- Al2GaTc3Si3 (Pmmn), gap: HSE06, wavelength: 1550, thickness: 500: r²SCAN with spin-orbit coupling, by independent particles and with the shift to HSE06's gap, where absorption reaches 1 per μm (remark: by direct transitions alone, 0.54 eV above the indirect gap) photon energy at which absorption reaches 1 per μm with spin-orbit coupling 1.83 eV